* amorphous SiO2 surface bearing 4.1 OH groups per nm², MoO2Cl2 adsorbed on a full inhibitor layer of trimethoxy(phenyl)silane (bound by SiPh(OMe)3 + H* → SiC8H11O2* + CH4O; 2.1 per nm²), 1.45 nm² supercell: transition-state theory on r2SCAN+rVV10 (remark: not checked against measurements; one patch of a glass that a learned potential made; the slab has a lower form; with estimated vibrations) Arrhenius activation energy Ea,des for desorption of the intact molecule, T = 400 °C 0.71 eV, log10(ν_des / s⁻¹) for desorption of the intact molecule at 400 °C 17.9, log10 of the molecular desorption rate constant in s⁻¹ at 250 °C 11.0, log10 of the molecular desorption rate constant in s⁻¹ at 400 °C 12.6